{"formula": "Ti2AlC", "sg": "P63/mmc", "case": "Be incorporated on the Ti sublattice (Be_Ti)", "xc": "r2SCAN", "Be Bader charge [e]": 1.59, "atomic magnetic moment of beryllium [Bohr magnetons]": 0, "defect relaxation volume [Å³]": -3.7, "minimum Be-C distance [Å]": 1.90}
{"formula": "amorphous Al2O3 with 7.2 F/nm²", "case": "ligand transfer F* + CCl4 → Cl* + CFCl3, which hands Cl to a top Al atom (originally bonded to 2 O and 2 F), cell area 1.11 nm²", "xc": "r²SCAN+rVV10", "remark": "this method missed its lab check on barriers; a higher saddle may lie on the way; a lower path may exist; one patch of a glass that a learned potential made; the saddle may be that of another motion; the surface is metastable, as it has a lower form", "Ea from the adsorbed state [eV]": 1.25, "transition state energy with respect to the separated reactants [eV]": 0.65, "barrier for the reverse step, starting from the adsorbed products [eV]": 1.13, "overall barrier including desorption (largest rise from any state to a later one) [eV]": 1.25}
{"formula": "GaN(0001)-(2×2):H with N adatoms", "case": "neutral Sb atom on N's site, surface supercell of 1.05 nm²", "xc": "r²SCAN+rVV10", "Bader charge of Sb in the sixth atomic layer [e]": -0.70}
{"formula": "bare Ta(110) substrate", "case": "ordered monolayer of the carboxylic acid C9H18O2 (R-COOH → RCOO* + ½ H2, R = octyl), 2-molecule cell, 5.21 molecules/nm²", "xc": "rev-vdW-DF2", "remark": "this kind of calculation missed its lab check; such changes were mostly too negative; a carboxylate has bent over, and binds through its carbon too", "ΔΦ [eV]": -1.31}
{"formula": "CH3OH* dissociation to CH3O* + H* on CH2CHCH2/Mo(321) with 2.7 CH2CHCH2 species/nm²", "case": "A = 1.11 nm²", "xc": "harmonic transition-state theory on RPBE//rev-vdW-DF2", "remark": "the layer rearranges into a higher form than its reference, and a lower one may exist", "log10 of the reverse rate constant in s⁻¹ at 300 °C, per site at unit coverages": -1.0}
{"formula": "diamond (carbon)", "case": "substitutional Fe (Fe_C), lowest-energy structure taken separately for each charge", "xc": "DD-r²SCAN", "relaxation volume at charge +1, Fermi level at the top of the valence band [Å³]": 8.0, "relaxation volume at charge +1, Fermi level at the bottom of the conduction band [Å³]": 8.9, "lower bound over defect orientations of the formation energy change per unit tensile biaxial strain in the (001) plane, charge +1, Fermi level at VBM [meV/%]": -437, "maximum dE_f/dε over defect orientations for biaxial tensile strain in the (001) plane, q = +1, EF at the VBM [meV/%]": -383, "lowest slope of formation energy vs. tensile strain among defect orientations, uniaxial stress along [110], charge +1, Fermi level at the valence band maximum [meV/%]": -216, "maximum strain derivative of the defect formation energy over orientations, uniaxial tension along [110], charge state +1, Fermi level at the VBM [meV/%]": -189}
{"formula": "atomic H adsorbed on Si-terminated IrSi(011) (axes b < a < c) precovered with 5.1 Cl per nm²", "case": "1.57 nm² cell", "xc": "rev-vdW-DF2", "total net Bader charge summed over the adsorbate atoms [e]": -0.03, "adsorbate-induced work function change [eV]": -0.01, "wavenumber of the stiffest harmonic adsorbate mode [cm⁻¹]": 2145}
{"formula": "transition state in the aqueous cleavage of the Si-Cl bond of Si(SiH3)3-Cl (a cluster model of silicon after a halogen's etch) by acid hydrolysis with H3O⁺", "case": "no further explicit waters, etchant at 1 mol/L, direct path with no adduct; at this point: Si-O forms, Si-Cl breaks and H transfer", "xc": "ωB97M-V/SMD//B3LYP-D4", "Wiberg bond index (WBI) for the Si-Cl bond to the departing group": 0.17, "IAO charge on the central Si atom [e]": 0.31, "IAO charge q(Cl) of the leaving atom [e]": -0.36, "Si-O Wiberg bond order (forming bond)": 0.11}
{"formula": "a-Ga-Zn-O (cation ratio Ga:Zn = 2:1)", "case": "O vacancy holding two H (charge +2)", "xc": "r2SCAN", "remark": "not checked against measurements; a learned potential made the glass; without the cell's charged background, about 0.2 eV higher per unit of positive charge; with the core hole its sign may differ; some sites include a lasting rearrangement of the glass", "mean of 8 per-site averages of the initial-state O 1s XPS binding energy shift for non-hydroxyl oxygen within 4 Å of the defect, with respect to the same atoms in its absence [eV]": 0.15, "defect-induced change in the average initial-state 1s binding energy of the same non-hydroxyl oxygen atoms within 4 Å of the defect (minimum across 8 sites) [eV]": 0.00, "initial-state O 1s core-electron binding energy shift (ΔCEBE) from the same atoms in the defect-free host, averaged over non-hydroxyl O within 4 Å of the defect, maximum of 8 sites sampled [eV]": 0.34}
{"formula": "tantalum carbide", "sg": "Fm-3m", "case": "Na solute, rich limits from the elemental reference phases or the onset of spontaneous vacancy formation, neglecting secondary compound phases", "xc": "r2SCAN", "remark": "this method missed its lab check", "equilibrium activation energy Q for diffusion via Ta vacancies in the Ta-rich limit, measured from its lowest-energy site [eV]": 8.07, "equilibrium activation energy Q for diffusion via Ta vacancies in the C-rich limit, measured from its lowest-energy site [eV]": 7.44}
{"formula": "bimolecular gas-phase exchange PtCl2(CO)2 + Ga(CH3)3 → Pt(CH3)Cl(CO)2 + Ga(CH3)2Cl", "xc": "r²SCAN-D4//ωB97X-D3(BJ)", "remark": "not checked against measurements", "singlet TS enthalpy relative to isolated reactants (T = 298 K) [kJ/mol]": 24.0}
{"formula": "first transition state in the aqueous cleavage of the Sn-O bond of SnF3-OSi(OH)3 (a cluster model of a silicate of Sn) by HF2⁻", "case": "3 further explicit waters, etchant at 1 mol/L, a path on which the metal first binds the new group; at this point: Sn-F forms", "xc": "ωB97M-V/SMD//B3LYP-D4", "Wiberg bond index (WBI) for the Sn-O bond to the departing group": 0.58, "IAO charge on the central Sn atom [e]": 2.08, "IAO charge q(O) of the leaving atom [e]": -1.03, "Sn-F Wiberg bond order (forming bond)": 0.15}
{"formula": "Ru diffusion along the coincidence interface of Rh(111) with Ta-terminated WC-type TaN(0001)", "case": "matched at 16:13 surface cells, rotated by 13.9°, TaN strained by 1.5% and 1.5%", "xc": "PBEsol", "remark": "the same calculation in r2SCAN missed its lab check; an idealized interface", "migration energy of the Ru–vacancy pair on Rh sites along [-101] [eV]": 1.89, "migration energy of the Ru–vacancy pair on Rh sites along [1-21] [eV]": 1.89}
{"formula": "(110) surface of GaAs with one OH group bonded to each outermost gallium and one hydrogen atom to each outermost arsenic", "case": "gain peak (mostly the umbrella of CH3 bonded to Si) in the infrared difference spectrum (after less before, reacting groups only, field normal to the surface, 20 cm-1 line width) of the step O-H* + SiMe3(NMe2) → O-SiMe3* + HNMe2, simulation cell of 1.4 nm²", "xc": "r²SCAN+rVV10", "remark": "not checked against measurements; the product may have lower forms", "IR intensity gain per cell, expressed as a single line of equal peak height [km/mol]": 12}
{"formula": "gaseous PtI3", "case": "name: platinum triiodide", "xc": "G0W0@ωB97X-D3(BJ)//ωB97X-D3(BJ)", "remark": "not checked against measurements", "IE of occupied level 1, numbered from the top with degenerate levels merged [eV]": 8.9, "IE of occupied level 2, numbered from the top with degenerate levels merged [eV]": 9.0, "IE of occupied level 3, numbered from the top with degenerate levels merged [eV]": 9.2, "IE of occupied level 4, numbered from the top with degenerate levels merged [eV]": 9.2, "IE of occupied level 5, numbered from the top with degenerate levels merged [eV]": 9.7, "IE of occupied level 6, numbered from the top with degenerate levels merged [eV]": 10.0}
{"formula": "a-Ga-Zn-O (cation ratio Ga:Zn = 1:1)", "case": "O atom (bonded to 1 Ga and 2 Zn; 2.05 Å from the defect) at interstitial H (charge -1; as a hydroxyl; nearest metals Zn at 2.4 Å, Zn at 2.5 Å, Ga at 2.6 Å, Ga at 2.8 Å and Zn at 3.0 Å)", "xc": "LAK on r²SCAN geometries", "remark": "such values missed their lab check; a learned potential made the glass; metals trap two of the electrons; includes a lasting rearrangement of the glass", "C_Q(¹⁷O) [MHz]": 4.60}
{"formula": "hydrogen interstitial defect in a-In-Ti-O, In/Ti = 5/1", "case": "averaged across sites", "xc": "DD-PBE0", "remark": "a learned potential made the glass; not checked against measurements; leaves out levels buried in the valence band, so may be too shallow; some of its traps are shallow in r2SCAN, and may ionise in a larger cell", "filled Kohn–Sham defect state relative to the conduction-band bottom, charge -1, hydroxyl neighbouring two trapped electrons [eV]": -1.60}
{"formula": "additional indium atom in the amorphous Ta3N5 matrix", "case": "cell average, taking the minimum-energy configuration from each cell", "xc": "DD-PBE0 on r²SCAN geometries", "remark": "not checked against measurements; a learned potential made the glass; charge or spin leaves the guest in some cells; a charge between them is left out, as it didn't stay on the guest", "transition level ε(3+/+) measured from the VBM [eV]": 1.54}
{"formula": "hydroxylated ZrO2(-111) (monoclinic) bearing 2.3 terminal OH/nm², 2.3 bridging OH/nm² and 2.3 H2O/nm²", "case": "etch step HBr(g) → Br (on 1 Zr) + H (on 1 O) (HBr splitting its H-Br bond, starting over Zr and O), in-plane cell area of 1.33 nm²", "xc": "RPBE//r²SCAN+rVV10", "remark": "not checked against measurements", "E_ads of the reactant (negative if bound) [eV]": 0.14, "reaction energy from separated reactants to product [eV]": -0.76, "lowest-energy-product ΔE for the same dissociation, from separated reactants, bonding may differ from the equation [eV]": -0.82}
{"formula": "a-In-Zn-O (cation ratio In:Zn = 2:1)", "case": "O atom (bonded to 2 In and 2 Zn; 2.60 Å from the defect) at two interstitial H from a split H2 (charge 0; as one H on metal and a hydroxyl; the metals nearest to either H are Zn at 1.7 Å, In at 2.1 Å, In at 2.6 Å, In at 2.8 Å and In at 2.9 Å)", "xc": "HSE06 on r²SCAN geometries", "remark": "such values missed their lab check; a learned potential made the glass", "C_Q(¹⁷O) [MHz]": 1.19}
{"formula": "diamond cubic silicon", "sg": "Fd-3m", "case": "substitutional Au paired with Fe in an interstitial position (Au_Si–Fe_i), charge -1, spin 2, about Cs symmetry, nucleus: Si with 3 Si at 2.33 to 2.34 Å, 1 Au at 2.41 Å and 1 Fe at 2.88 Å, 2.88 Å from the atom with the most spin", "xc": "HSE06", "remark": "the ground state is unsure; the isotropic part lacks core polarization", "eigenvalue of A(²⁹Si) closest to zero [MHz]": -10.3, "²⁹Si A-tensor principal component of second-largest magnitude [MHz]": -11.0, "largest-magnitude principal value of the ²⁹Si hyperfine tensor [MHz]": -12.7}
{"formula": "the reaction 1/2 [Cu(iPr-amd)]2(g) + 1/2 H2O2(g) → Cu(s) + CH3CH(CH3)NC(CH3)NC(CH3)CH3(g) + H2O(g)", "case": "iPr-amd: N,N'-diisopropylacetamidinate", "xc": "r²SCAN+rVV10//rev-vdW-DF2", "remark": "this method missed its lab check, putting depositions too far uphill", "electronic reaction energy ΔEr [eV]": -1.30, "Gibbs reaction energy at 200 °C, all gases at 1 bar each [eV]": -2.29, "Gibbs reaction energy at 300 °C, all gases at 1 bar each [eV]": -2.48, "Gibbs reaction energy at 400 °C, all gases at 1 bar each [eV]": -2.67}
{"formula": "amorphous In-Ga-Zn oxide (In:Ga:Zn = 1:3:6)", "case": "Ga atom (with a share of the trapped electrons; neighbours O at 1.88, 1.89 and 1.96 Å; nearest metal Ga at 2.39 Å; 1.73 Å from the defect) at an O vacancy with one H 3.7 Å away (charge -1; as H on metal; the missing O was bonded to 1 Ga and 3 Zn; the metals nearest to the vacant site are Ga at 1.3 Å, Ga at 1.7 Å, Zn at 2.3 Å, Zn at 3.3 Å and Zn at 3.4 Å)", "xc": "HSE06 ΔSCF on r²SCAN geometries", "remark": "not checked against measurements; a learned potential made the glass; metals trap two of the electrons, and in HSE06 such forms are almost never as stable as charge +1; without the cell's charged background, about 0.2 eV higher per unit of positive charge", "Ga 2p chemical shift in binding energy, referenced to the average of all Ga sites in the defect-free film [eV]": -0.18}
{"formula": "water-induced Si–O bond scission in aqueous Si(GeH3)3-OH (a molecular model of SiGe)", "case": "+3 explicit H2O, pure H2O, associative", "xc": "ωB97M-V/SMD//B3LYP-D4", "remark": "this method missed its lab check; in ωB97M-V/SMD it lies below a neighboring minimum, so is no barrier from that side", "G(TS2) − G(separated reactants) for Si–O bond breaking with H transfer at 25 °C [kJ/mol]": 81.0}
{"formula": "rock salt magnesium oxide", "case": "N incorporated on the O sublattice paired with Na incorporated on the Mg sublattice (N_O–Na_Mg), charge 0, spin 1, about C2v symmetry, nucleus: N with 5 Mg at 2.19 to 2.22 Å and 1 Na at 2.24 Å, part of the defect and with the most spin", "xc": "HSE06", "a_iso(¹⁴N) [MHz]": 9.47, "¹⁴N anisotropic hyperfine constant b (A∥ = a + 2b) [MHz]": -19.5, "¹⁴N nuclear quadrupole coupling constant [MHz]": -7.33, "asymmetry of the EFG tensor": 0.02, "atomic spin population (Voronoi partitioning) [electrons]": 1.583, "s-orbital spin population in the atom's PAW sphere [electrons]": 0.028}
{"formula": "ferroelectric orthorhombic hafnium oxide", "case": "W incorporated on the Hf sublattice (W_Hf), charge 0, spin 1, about C1 symmetry, nucleus: Hf with 7 O at 2.04 to 2.24 Å, 3.43 Å from the atom with the most spin", "xc": "HSE06", "remark": "the electron may be partly the host's own", "atomic spin population (Voronoi partitioning) [electrons]": 0.004, "s-orbital spin population in the atom's PAW sphere [electrons]": 0.001, "Nd↑ − Nd↓ in the atom's PAW sphere [electrons]": 0.003}
{"formula": "wurtzite AlN with Mg on 8.33% of the cation sites and Zr on 8.33% of the cation sites", "case": "(0001) film at -2% biaxial strain, one quasi-random Al40Mg4Zr4N48 cell, uniform polarization reversal through the layered hexagonal structure", "xc": "r²SCAN+rVV10", "anion switching displacement relative to the cations (mean) [Å]": 1.221, "anion effective charge Z_eff averaged over its displacement [e]": -2.93}
{"formula": "aqueous reaction S(O)2(OH)(OOH) + H16Si10 (SMILES [SiH2]1[SiH]2[SiH2][SiH]3[SiH2][SiH]1[SiH2][SiH]([SiH2]2)[SiH2]3) → H16OSi10 (SMILES O1[SiH2][SiH]2[SiH2][SiH]3[SiH2][SiH]1[SiH2][SiH]([SiH2]2)[SiH2]3) + H2SO4", "case": "in pure water, 1 M undissociated molecules, continuum solvation only", "xc": "ωB97M-V/SMD//B3LYP-D4", "remark": "checked against only a few measurements", "ΔrG(25 °C) [kJ/mol]": -485.6, "electronic reaction energy ΔE [kJ/mol]": -489.1}
{"formula": "rhombohedral Bi2Se3", "sg": "R-3m", "case": "Ir on Bi's site", "xc": "r²SCAN+rVV10", "nearest-neighbour distance dNN of Ir (neighbour: Se), charge +1 [Å]": 2.51, "Ir displacement from the ideal lattice site, charge state +1 [Å]": 0.31, "nearest-neighbour distance dNN of Ir (neighbour: Se), charge 0 [Å]": 2.53, "Ir displacement from the ideal lattice site, charge state 0 [Å]": 0.32}
{"formula": "reduced-density amorphous InGaZnO4 (ρ = 5.53 g cm⁻³)", "case": "Ga atom (bonded to 4 O; 3.70 Å from the defect) at an O vacancy with one H 2.7 Å away (charge -1; as H on metal; the missing O was bonded to 2 In and 1 Zn; the metals nearest to the vacant site are Zn at 1.7 Å, In at 1.7 Å, In at 2.3 Å, Zn at 3.2 Å and In at 3.3 Å)", "xc": "LAK on r²SCAN geometries", "remark": "such values missed their lab check; a learned potential made the glass; metals trap two of the electrons, and in HSE06 such forms are almost never as stable as charge +1", "C_Q (e²qQ/h) of ⁷¹Ga [MHz]": -17.6}
{"formula": "gaseous AlF3(C2H4)", "case": "name: (ethylene)trifluoroaluminium", "xc": "binary-encounter-Bethe (BEB) theory on G0W0 levels//ωB97X-D3(BJ)", "remark": "not checked against measurements", "total ionization cross section at an incident electron energy of 200 eV [Å²]": 9.10, "total ionization cross section at an incident electron energy of 500 eV [Å²]": 5.76, "total ionization cross section at an incident electron energy of 1000 eV [Å²]": 3.60}
{"formula": "Si0.5Ge0.5(100)-(2×1), with one H on each dimer atom", "case": "etch step (*Ge)(*Si)GeF2 + HF(g) + H2O(g) → (*Ge)GeF3 + *SiH + H2O(g) (HF breaking the Ge-Si back bond, with H2O as the proton's relay; once the site has reacted with 1 HF), at the Ge that starts bonded to F at 1.75, F at 1.77, Si at 2.39 and Ge at 2.43 Å, whose 2.39 Å bond breaks, 1.22 nm² cell", "xc": "rev-vdW-DF2//r²SCAN+rVV10", "remark": "r2SCAN+rVV10 missed its lab check on barriers; a lower path may exist; one random arrangement of the alloy", "Ea (from the adsorbed state) [eV]": 1.80, "TS energy relative to isolated reactants [eV]": 0.84, "ΔE‡_rev (adsorbed products → TS) [eV]": 1.27}